{"formula": "CsNaSe", "sg": "#131", "xc": "mBEEF", "enthalpy of formation [eV/atom]": -1.0}
{"formula": "Rb3SeO4H", "sg": "#215", "xc": "GGA-PBEsol", "enthalpy of formation [eV/atom]": -1.2}